First-principles data

* Rb2K2I [P-3m1, trigonal]: r²SCAN+rVV10 atomic volume 69.1 Å³ per atom
* SrZnO2 [Pnma]: r2SCAN orientationally averaged coefficient of linear thermal expansion α_L at 300 K from fully quasiharmonic r²SCAN calculations 12.1 ppm/K, fraction of the positive thermal expansion cancelled by negative-Grüneisen phonons at 300 K (r2SCAN) 3 %, r2SCAN-calculated average linear TEC mismatch with a 17 × 10⁻⁶ K⁻¹ target at T = 300 K 5.5 ppm/K
* LiBeBr3 [C2221, orthorhombic]: r²SCAN+rVV10 static dielectric constant ε_0 4.7
* LiW2N4H3 [Pm]: HSE06 with spin-orbit coupling HSE06-calculated overall uniaxial share of spin polarisation at the valence band edge 55 %, valence-band-edge valley splitting calculated with HSE06 0.000 meV
* antiperovskite Ti3InC: r2SCAN theoretical band-gap energy 0.00 eV
* Cu2SiSeS2 [Imm2, orthorhombic]: r2SCAN magnetic moment per atom 0.00 Bohr magnetons per atom
* BiTa2S4 [R-3m, rhombohedral]: PBEsol electron-phonon-coupling-weighted log-average phonon energy 11.4 meV, λ_L (clean limit) 62 nm, superconducting coherence length in the clean limit 152 nm, superconducting gap anisotropy on the Fermi surface 143 %, λ × mean-squared phonon energy 242 meV²
* AgTi2(AsO4)3 [R-3c, rhombohedral]: r²SCAN with independent particles and HSE06's gap high-frequency dielectric constant ε_∞ in the independent-particle approximation 3.56, Abbe's number 22.6, variation of the optical absorption onset with polarisation 0.20 eV, linear absorption coefficient at a wavelength of 589 nm 0.00 per μm
* PSCl [Cmce, orthorhombic]: r²SCAN+D4 atomic volume 28.6 Å³ per atom
* SrAg2Br4 [I422, tetragonal]: r²SCAN+rVV10 density 5.29 g/cc, formation energy with respect to competing phases 66 meV/atom, atomisation energy per atom 3.25 eV per atom
* BiAlO3 [Cmcm, orthorhombic]: HSE06, of the electrons alone, at long wavelengths double refraction 0.304, index of refraction 2.280
* Li3SbS3 [R3m]: r²SCAN+rVV10 formation enthalpy -1.06 eV per atom
* TiTa6W [P4/mmm, tetragonal]: r²SCAN+rVV10 magnetic moment per atom 0.00 Bohr magnetons per atom
* CaCuF4 [I4/mcm]: r²SCAN+rVV10 magnetic moment per atom 0.00 Bohr magnetons per atom
* YBiBr6 [R3], temperature: 300, bands: hse06, carriers: holes, doping: 19: perturbation theory (r²SCAN) high-frequency dielectric constant used as input to AMSET 3.9
* Sc3TaC2 [R-3m, rhombohedral]: r2SCAN (remark: the magnetic order is undecided) magnetic moment per atom 0.00 Bohr magnetons per atom